First-principles data

Q: What does PBEsol on HSE06 geometries give for a defect pair of the Mg vacancy and N replacing O in magnesium monoxide (MgO) (charge 0, spin 1/2, about Cs symmetry, nucleus: N with 1 O at 1.42 Å and 3 Mg at 2.10 to 2.21 Å, part of the defect and with the most spin) (remark: this charge is never the stable one)?
A: The isotropic ¹⁴N hfcc is 23.8 MHz, the dipolar hyperfine coupling T of ¹⁴N (A∥ = A_iso + 2T) is 31.4 MHz, the ¹⁴N nuclear quadrupole coupling constant is -7.60 MHz and the local spin population from Voronoi analysis is 0.628 electrons.

Task: estimate the HSE06 + a hydrogenic model with r2SCAN's band mass result for Cu at an interstitial site in zincblende zinc monosulfide (#216) (remark: a lower state may be missing; less sure for a partly filled d or f shell; the host's gap may be too narrow; this method missed its lab check).
Answer: charge-state transition level (+/0) referenced to the VBM 3.34 eV and donor ionization energy (+/0) 0.04 eV

Task: estimate the r2SCAN+rVV10 result for the tetragonal polymorph of Hf₀.₅Zr₀.₅O₂ (P42/nmc) with 3.12% of its cation sites taken by Mg and 6.25% by Ta (cell and ions relaxed to zero stress, single Zr₁₅Hf₁₄Ta₂MgO₆₄ SQS cell) (remark: the tetragonal cell is distorted, and is tetragonal only on average; the atoms moved further after the cell was relaxed, which leaves some stress).
Answer: volume/cation 33.21 Å^3

Q: What does HSE06//r2SCAN+rVV10 give for N-covered Si(100) at 10.2 N atoms/nm², starting from the clean p(2×2) buckled-dimer surface (1.18 nm² slab cell) (remark: a rebuilt layer, which a real surface needn't reach; r2SCAN+rVV10 missed its lab check on level shifts)?
A: The surface-modification-induced change in vacuum level relative to the electrostatic potential at the slab center is 0.14 eV.

Task: estimate the PBEsol on HSE06 geometries result for a defect pair of the O vacancy and Cu replacing Zn in zinc monoxide (ZnO) (charge 0, spin 1/2, about Cs symmetry, nucleus: Zn with 4 O at 1.96 to 2.00 Å, 3.22 Å from the atom with the most spin, mean of 2 alike) (remark: this charge is never the stable one; not a gapped ground state in this method).
Answer: quadrupole coupling constant of ⁶⁷Zn -4.17 MHz and local spin population from Voronoi analysis 0.003 electrons

Q: What does LAK ΔSCF on r2SCAN geometries give for an O atom (neighbours Ga at 1.91 Å (which has 4 O), Zn at 2.00 Å (3 O), In at 2.13 Å (5 O); 2.35 Å from the defect) at an O vacancy with one H 3.7 Å away (charge -1; as H on metal; the missing O was bonded to 1 In, 1 Ga and 2 Zn; the metals nearest to the vacant site are Zn at 1.6 Å, In at 2.0 Å, In at 2.2 Å, Zn at 2.3 Å and Ga at 3.0 Å) in amorphous indium gallium zinc oxide with an atomic ratio of In:Ga:Zn = 4:2:3 (remark: not checked against measurements; a learned potential made the glass; it may ionize in a larger cell; metals trap two of the electrons, and in HSE06 such forms are almost never as stable as charge +1; without the cell's charged background, about 0.2 eV higher per unit of positive charge)?
A: The ΔE_B(O 1s) with respect to the pristine-film O average is -0.39 eV.

Q: What does PBEsol ΔSCF on r2SCAN+rVV10 geometries give for a C atom (in C6H7; bonded to H and 2 C, and to Si of the surface) of reacted Pt(MeCp)Me3 (split into C2H6Pt (on Ni and Si), C6H7 (on Ni and Si) and CH3 (on Si)) on bare NiSi(010), in the setting Pnma, whose b is the shortest axis (coverage 0.89 per nm²) (remark: its lab check passed, but had no case like this; the thin slab distorts; the surface is metastable, as it has a lower form; other products may be lower)?
A: The BE(C 1s) relative to the Fermi edge with single-line experimental calibration is 284.34 eV.

Task: estimate the RPBE at r2SCAN's lattice result for a defect pair of Hf replacing Zr and C replacing O in monoclinic zirconium(IV) oxide (charge state +4, 3-fold coordinated O site, C1 symmetry) (remark: the structure may be metastable in r2SCAN).
Answer: interatomic distance d_C–O from the defect C, averaged over 2 adjacent O atoms 1.322 Å

Task: estimate the r2SCAN result for Pt diffusing by the vacancy mechanism in tungsten monocarbide (WC) (#187) (C sublattice, paired with V_C, rich limits at the elemental references or the onset of spontaneous vacancy formation, other compounds not considered) (remark: this method missed its lab check; an upper bound; diffusion in real samples may be far faster).
Answer: activation energy of diffusion with equilibrium vacancies, W-rich 5.24 eV and activation energy of diffusion with equilibrium vacancies, C-rich 5.70 eV

Task: estimate the HSE06 ΔSCF on r2SCAN+rVV10 geometries result for a Zr atom (bonded to 4 Cl, and to 2 N of the surface) of intact adsorbed ZrCl4 on non-crystalline Si₂N₂O with 1.7 NH₂, 3.4 OH and 3.4 NH terminations per nm² (θ = 0.85 nm⁻²) (remark: not checked against measurements; one small patch, and a learned potential made the glass; the surface is metastable, as it has a lower form; less sure for a transition metal in a compound).
Answer: Zr 3d5/2 chemical shift referenced to the zirconium atom bonded to 4 Cl in the free ZrCl₄ molecule -1.92 eV

Q: What does LAK on r2SCAN geometries give for an H atom (neighbours In at 1.98 Å (which has 4 O), In at 2.01 Å (5 O); nearest O at 2.68 and 2.70 Å) at an O vacancy holding one H (charge +1; as H on metal; the missing O was bonded to 2 In, 1 Ga and 1 Zn; nearest metals In at 2.0 Å, In at 2.1 Å, Ga at 2.7 Å, Zn at 2.9 Å and Zn at 3.0 Å) in amorphous In-Ga-Zn oxide (In:Ga:Zn = 3:2:1) (remark: such values missed their lab check, which had only other elements; a learned potential made the glass)?
A: The ²H quadrupolar coupling constant (C_Q) is 0.041 MHz and the quadrupole asymmetry parameter η is 0.32.

Task: estimate the r2SCAN on r2SCAN+rVV10 geometries result for the adsorbed product of the step O-HfCl3* + Me2NNH2 → O-HfCl2(NHNMe2)* + HCl (earlier: HfCl4 binds at O-H and loses Cl as HCl) on α-cristobalite SiO2(101) with 4.9 single silanols per nm² (coverage 0.61 per nm²) (remark: the product may have lower forms).
Answer: adsorbate-induced VL shift vs. the surface before adsorption -0.30 eV